Simulation summary

an O vacancy near the interface of amorphous HfO2 on amorphous InGaZn4O7 (1.0 Å into the amorphous HfO2 from interface 1, total charge +1, reaction: H in the O vacancy → the vacancy + H on a nearby anion) was studied in HSE06 (remark: one path at one site in one model; not checked against measurements), where its forward barrier equals 1.28 eV, its reverse barrier equals 0.08 eV and its reaction energy (final less initial state) equals 1.20 eV.
Within transition-state theory on ωB97M-V//r2SCAN+rVV10, the reaction PH3(g) → PH2* + H* (dissociative adsorption; PH2 goes to the Si atom and H to the C atom) at two bonded surface atoms (bare Si and bare C) on 4H-SiC(11-20) with all other sites capped by H (A = 1.07 nm² per surface cell) (remark: r2SCAN+rVV10 missed its lab check on barriers) is found to have a log10 of the rate of crossing the barrier in s⁻¹ (from the gas at 1 Torr, per free site, 1100 °C) of 3.2, a log10 of the rate of crossing the barrier in s⁻¹ (from the gas at 1 Torr, per free site, 1350 °C) of 3.2, a log10 of the rate of crossing the barrier in s⁻¹ (from the gas at 1 Torr, per free site, 1600 °C) of 3.3, a log10 of the rate constant of crossing the barrier in s⁻¹ (from the adsorbed state, 1100 °C) of 10.8, a log10 of the rate constant of crossing the barrier in s⁻¹ (from the adsorbed state, 1350 °C) of 11.2 and a log10 of the rate constant of crossing the barrier in s⁻¹ (from the adsorbed state, 1600 °C) of 11.5.
antipolar Pbca-ZrO2 with 6.25% of the host cations replaced by aluminum and 1.56% of the oxygen sites left vacant to compensate (in-plane lattice fixed to the polar phase's (001) plane at 0% biaxial strain, most stable orientation of this phase, one Zr30Al2O63 special quasirandom structure) was studied in HSE06 on r2SCAN+rVV10 geometries (remark: not checked against measurements), where its highest filled level relative to the polar Pca21 film's (aligned at the anions) equals -0.02 eV and its lowest empty level relative to the polar Pca21 film's (aligned at the anions) equals 0.09 eV.
Within r²SCAN, a Zn atom (bonded to 4 O; 3.95 Å from the defect) at an O vacancy holding one H (charge -1; as H on metal; the missing O was bonded to 1 Ga and 3 Zn; nearest metals Zn at 1.5 Å, Zn at 1.6 Å, Zn at 1.8 Å, Zn at 2.0 Å and Zn at 3.3 Å) in amorphous oxide of Ga and Zn in the atomic ratio 1:2 (remark: such values missed their lab check; a learned potential made the glass; metals trap two of the electrons, and in HSE06 such forms are almost never as stable as charge +1) is found to have a quadrupole coupling C_Q of ⁶⁷Zn of 23.1 MHz and a field-gradient asymmetry η of 0.48.
the Si(NH2)3-NHSi(OH)3 + HF reaction in water (Si–N bond breaking, silicon nitride cluster model) (associative pathway, 3 additional explicit waters, etchant concentration 1 mol/L) was studied in PBE0-D3(BJ)/SMD//B3LYP-D4 (remark: this method missed its lab check; probably overstates the barrier, as another protonated group would leave first; ωB97M-V's Si-N barriers are far below those from measured etch rates), where its Gibbs energy barrier at 25 °C (largest rise from the reactants or any minimum reached first) equals 34.5 kJ/mol and its log10 of the Eyring rate per bond in s⁻¹ (25 °C, 1 mol/L of etchant) equals 6.7.
gaseous Ga2(C5H10N)2H4 in the saturated vapor over solid Ga2(C5H10N)2H4 (C5H10N has SMILES C1CC[N-]CC1) (molecular solid crystallizing in P21/c, primitive cell containing 2 formula units) was studied in rev-vdW-DF2 (remark: this method missed its lab check on differences between like compounds; melting and decomposition are ignored; this method overstates metal-organics' vapor pressures, on average over tenfold; this functional's sublimation energies depend on the pseudopotentials), where its mole fraction (at the temperature where the vapor pressure is 1 Torr) equals 1.
Hf0.5Zr0.5O2:La (Pca2₁, 6.25% cation-site substitution, 1.56% of O sites vacant for charge balance) (in-plane lattice fixed to the polar phase's (111) plane at -1% biaxial strain, most stable orientation of this phase, one Hf15Zr15La2O63 special quasirandom structure) was studied in r2SCAN+rVV10 (remark: not checked against measurements), where its energy relative to the polar Pca21 film equals 0.0 meV per formula unit.
Within ωB97X-D3(BJ), gaseous AlHMeCl (name: chlorohydrido(methyl)aluminium) is found to have a zero-point energy of 1.196 eV, a lowest harmonic wavenumber of 37 cm-1 and a highest harmonic wavenumber of 3145 cm-1.